Calculations on a neutral Si vacancy defect (Vac_{Si}) in tetragonal W₃Si₄ (I4/mmm, no. 139) (Wyckoff position 4e at (0, 0, 0.43), Si-rich limit) with r2SCAN yield a formation energy before geometry optimization of 3.26 eV and a change in total magnetization of 0.0 Bohr magnetons.

Calculations on a neutral Ag vacancy defect (Vac_{Ag}) in tetragonal La₂MnAgAs₂O₂ (P-4m2, no. 115) (Ag-rich regime) with r2SCAN yield a formation energy before geometry optimization of 1.07 eV and a change in total magnetization of -1 Bohr magnetons.

With r²SCAN+rVV10, we obtain for a neutral O vacancy defect (Vac_{O}) in monoclinic tritin tetroxide (P2₁/c, no. 14) (Wyckoff position 4e at (0.23, 0.68, 0.5), O-rich limit) a formation energy before geometry optimization of 4.70 eV and a change in total magnetization of 0.0 Bohr magnetons.

Calculations on a neutral La vacancy defect (Vac_{La}) in hexagonal lanthanum heptatantalate (P-6c2, no. 188) (La-rich regime) with r2SCAN yield a formation energy before geometry optimization of 16.07 eV and a change in total magnetization of 1 Bohr magnetons.